Computed values

| formula | symmetry | case | method | remark | result |
|---|---|---|---|---|---|
| TiSi2 | Fddd | Cl bound to the Ti vacancy, Cl coordination: 4 Ti + 6 Si, one Si shifted from Si site to Ti site, includes vacancy creation, reference states: gaseous Cl2 for Cl, pure element for removed Ti | PBEsol on rescaled r²SCAN geometries | not checked against measurements | energy of solution ΔE_sol (ZPE not included) 4.64 eV; solution energy including r2SCAN zero-point energy 4.66 eV |
| InGaZnO4 in a low-density amorphous state at 4.75 g/cm³ | - | O atom (bonded to 3 In and 1 Ga at 1.95 to 2.62 Å), quenched structure 5, no defects | r²SCAN with semicore states | such values missed their lab check; a learned potential made the glass | electric quadrupole coupling constant C_Q of the O-17 nucleus -3.67 MHz |
| reaction Ru(cymene)(chd)* → Ru(cyclo[C(CH(CH2)(CH3))CHCHC(CH3)CHCH])(chd)* + H* on Ru(10-15) | - | chd: 1,3-cyclohexadiene, cymene: p-cymene | rev-vdW-DF2 | this method missed its lab check | activation barrier relative to the adsorbed reactant 0.70 eV; TS energy vs. gas-phase reactant -4.97 eV |
| the gas-phase reaction CH2CHCHCCH2 → CH2CCHCCH + H2 | - | - | RPBE//PBE0-D3(BJ) | the same calculation in ωB97M-V missed its lab check on main-group barriers | enthalpy barrier at 298 K for one step 321.3 kJ/mol |
| 180° wall between polar domains on the (10-10) plane of wurtzite BN | - | IDB* zigzag inversion domain boundary, +4% biaxial strain perpendicular to the c axis | PBEsol | not checked against measurements | domain wall formation energy (DWE) 680.6 mJ/m²; change in polarization across the domain wall 401.8 μC/cm2 |
| α-quartz SiO2 | - | Fe on the Si site, charge -1, spin 5/2, about C2 symmetry, nucleus: Si with 4 O at 1.58 to 1.63 Å, 3.14 Å from the atom with the most spin, mean of 2 alike | HSE06 | the isotropic part lacks core polarization | weakest principal silicon-29 hyperfine coupling -4.45 MHz; ²⁹Si hyperfine parameter A2 (principal values ordered by magnitude) -4.73 MHz; ²⁹Si HF tensor principal value Aii (largest in magnitude) -6.76 MHz |
| gas-phase dissociative electron attachment e⁻ + AlMe(NH2)2 → Al(NH2)2 + CH3⁻ | - | - | PBE0-D3(BJ)//ωB97X-D3(BJ) | not checked against measurements | thermodynamic threshold energy at 0 K 3.56 eV |
| elementary step *MoI → *Mo + *I on the Si-terminated (110) surface of Mo3Si | - | - | harmonic transition-state theory on rev-vdW-DF2 | this method missed its lab check on barriers | 200 °C forward rate constant, log10(k/s⁻¹) 2.8; 300 °C forward rate constant, log10(k/s⁻¹) 4.5; 400 °C forward rate constant, log10(k/s⁻¹) 5.7; log10 of the site-normalized backward rate constant in s⁻¹ at unit coverages, 300 °C 10.7 |
| amorphous indium gallium zinc oxide with an atomic ratio of In:Ga:Zn = 2:3:1 | - | O atom (bonded to 2 In and 2 Ga; 3.76 Å from the defect) at interstitial H (charge -1; as H on metal; nearest metals In at 1.8 Å, In at 2.1 Å, Ga at 2.9 Å, In at 3.0 Å and Ga at 3.4 Å) | HSE06 on r²SCAN geometries | such values missed their lab check; a learned potential made the glass; usually not the lowest form at this charge | electric quadrupole coupling constant C_Q of the O-17 nucleus -1.75 MHz |
| F-terminated Si(100)-(2×1) (one F per dimer atom) | - | Co atom (in C7H5CoO2; bonded to 7 C) of reacted CoCp(CO)2 (inserted into a surface Si-Si bond), coverage = 0.85/nm2 | r²SCAN+rVV10 | other products may be lower | shortest Co–C bond length 1.74 Å; largest bonded Co–C distance 2.09 Å; Δz above the uppermost heavy atom of the adsorbate-free surface 1.5 Å |
| beta-Si3N4 | - | P on the N site, N site with Si coordination number 3 and average bond distance 1.73 Å, supercell moment 1 μB for charge +1, 0 μB for charge 0, metastable atomic arrangement for charge 0 | HISS | one charge is never the lowest (negative U); such values missed their lab check | vertical emission energy for radiative electron capture at charge state +1 3.28 eV; E_opt (vertical), electron photoionization to the conduction band from charge 0 4.92 eV; vertical emission energy for radiative hole capture at charge state 0 1.71 eV; E_opt (vertical), hole photoionization to the valence band from charge +1 3.34 eV |
| 4H-SiC | P6_3mc | F on the C site, 4H polytype, charge -1, Cs symmetry, atom: the defect's F, with 1 Si as neighbours | r²SCAN | - | on-site force constant along the stiffest axis (all other atoms fixed) 25.0 eV/Å²; middle eigenvalue of the on-site force-constant matrix with all other atoms held fixed 6.83 eV/Å²; smallest eigenvalue of the on-site force-constant matrix with all other atoms held fixed 2.25 eV/Å² |
| lutetium-doped wurtzite AlN (25% of cation sites) | - | zero pressure, one Al36Lu12N48 SQS | PBEsol | not checked against measurements | lattice constant a 3.265 Å; unit-cell edge c 5.074 Å |
| amorphous indium gallium zinc oxide with an atomic ratio of In:Ga:Zn = 2:2:1 | - | quenched structure 5, no defects | r²SCAN ΔSCF | such values missed their lab check; a learned potential made the glass | change in the average core-level separation Eb(O 1s) − Eb(In 3d) compared with the In2O3 crystal -0.02 eV; Δ[EB(O 1s) − EB(Ga 2p)] (mean binding energies, relative to crystalline β-Ga2O3) -0.30 eV; change in the average core-level separation Eb(O 1s) − Eb(Zn 2p) compared with the ZnO crystal -0.47 eV |
| the gas-phase reaction IrCp(CO)(N2) → IrCp(N2) + CO | - | - | a collision-limit estimate on CCSD(T)//PBE0-D3(BJ) | not checked against measurements | log10 of the upper limit to the high-pressure-limit rate constant (s⁻¹) at 200 °C -11.2; log10 of the upper limit to the high-pressure-limit rate constant (s⁻¹) at 300 °C -6.0; log10 of the upper limit to the high-pressure-limit rate constant (s⁻¹) at 400 °C -2.4 |
| Pd2Sb | Cmc2_1 | r2SCAN-optimized geometry with lattice parameters a < c < b | HSE06 + Boltzmann transport with a constant mean free path | not checked against measurements | orbital magnetoresistance with the field perpendicular to the current (three-axis average, field × mean free path = 100 T nm) 2.5 %; orbital magnetoresistance with the field perpendicular to the current (three-axis average, field × mean free path = 1000 T nm) 93 %; ordinary (orbital) longitudinal magnetoresistance averaged over three axes at a field–mean-free-path product of 100 T nm 1.0 %; ordinary (orbital) longitudinal magnetoresistance averaged over three axes at a field–mean-free-path product of 1000 T nm 19 % |
| Lu6Ni2Sn | Immm | r2SCAN-relaxed structure, a < b < c | PBEsol | - | (ρ₀λ)_a, constant mean free path 32.0 ×10⁻¹⁶ Ω m²; (ρ₀λ)_b, constant mean free path 39.0 ×10⁻¹⁶ Ω m²; ρλ along the c axis at constant λ 40.8 ×10⁻¹⁶ Ω m²; ρλ (constant λ, from direction-averaged σ) 36.8 ×10⁻¹⁶ Ω m² |
| amorphous indium gallium zinc oxide with an atomic ratio of In:Ga:Zn = 3:1:2 | - | Ga atom (bonded to 4 O at 1.83 to 1.89 Å), quenched structure 1, no defects | r²SCAN with semicore states | such values missed their lab check; a learned potential made the glass | ⁷¹Ga quadrupolar coupling constant C_Q -17.0 MHz |
| sublimation Al2(C7H10F6NO2)2(Me)4(s) → Al2(C7H10F6NO2)2(Me)4(g) (C7H10F6NO2 has SMILES COCCNCC([O-])(C(F)(F)F)C(F)(F)F) | - | hypothetical molecular crystal built by substitution into the In analogue's structure, P21/c, 2 f.u. per primitive cell | r²SCAN-D4//rev-vdW-DF2 | the same calculation in rev-vdW-DF2 missed its lab check on differences between like compounds | sublimation energy at 0 K without ZPE 137.9 kJ/mol; subl. enthalpy (298 K) 133.2 kJ/mol; ΔE_disp (D4 part of the static sublimation energy) 86.3 kJ/mol |
| amorphous indium gallium zinc oxide with an atomic ratio of In:Ga:Zn = 10:1:1 | - | O atom (bonded to 3 In; to 4 In without the defect; 3.74 Å from the defect) at interstitial H (charge +1; as a hydroxyl; nearest metals In at 2.6 Å, In at 2.6 Å, Ga at 2.7 Å, In at 3.1 Å and Zn at 3.2 Å) | r²SCAN | such values missed their lab check; a learned potential made the glass; the sign means little, as η is near 1 | electric quadrupole coupling constant C_Q of the O-17 nucleus 4.49 MHz; asymmetry parameter of the nuclear quadrupole interaction 0.91 |
| amorphous HfO2 with 6.7×10¹⁴ OH/cm² | - | HfCl4 adsorbed on a full inhibitor layer of trimethoxy(propyl)silane (bound by Si(nPr)(OMe)3 + H* → SiC5H13O2* + CH4O; 2.5 per nm²), less one molecule per cell,, A = 1.19 nm² per cell | ωB97M-V//r²SCAN+rVV10 | not checked against measurements; includes a rearrangement of the surface; one patch of a glass that a learned potential made | energy of molecular adsorption, with negative values meaning bound -1.86 eV |
| O-site F in amorphous Ga-Zn mixed oxide ([Ga]:[Zn] = 1:1) | - | at an O position whose bonds measured 1.83 and 1.84 Å to Ga and 1.98 Å to Zn before the defect was introduced | r²SCAN | a learned potential made the glass; not checked against measurements; one site in one model | reaction energy for filling the oxygen vacancy with ½F2 (charge state 0 → +1, Fermi level at the CBM, negative if favorable) -4.07 eV; reaction energy for filling the oxygen vacancy with ½F2 (charge state +2 → +1, Fermi level at the CBM, negative if favorable) -5.41 eV |
| amorphous Ga-Zn-O with Ga:Zn = 5:1 | - | Ga atom (neighbours O at 1.82, 1.87, 1.94 and 1.97 Å; nearest metal Ga at 2.84 Å; 1.64 Å from the defect) at an O vacancy holding one H (charge 0; as H on metal; the missing O was bonded to 3 Ga; nearest metals Ga at 1.6 Å, Ga at 1.7 Å, Ga at 1.9 Å, Zn at 3.2 Å and Ga at 3.3 Å) | HSE06 on r²SCAN geometries | not checked against measurements; a learned potential made the glass; this method's Ga and In couplings were 30 to 70% too small in two measured radicals; the isotropic part lacks core polarization; this form is never the stable one in HSE06 | isotropic average Tr(A)/3 of the ⁶⁹Ga hyperfine tensor 671 MHz; gallium-69 principal hyperfine value of least magnitude 639 MHz; intermediate-magnitude principal component of the gallium-69 hyperfine interaction 642 MHz; ⁶⁹Ga HFC tensor principal value of greatest magnitude 730 MHz |
| boron-doped wurtzite GaN (8.33% of cation sites) | - | (0001) epitaxial film, -2% biaxial strain, alloy modeled by one Ga44B4N48 SQS | r²SCAN | not checked against measurements | open-circuit longitudinal sound velocity along the c axis 8.42 km s⁻¹ |